compound & symmetry & case & theory & magnetic moment per atom [μB/atom] \\
\hline
tetragonal GaMnIr$_2$ & P4/mmm, tetragonal & spins 120° spiral & DFT (LDA) & 0.00 \\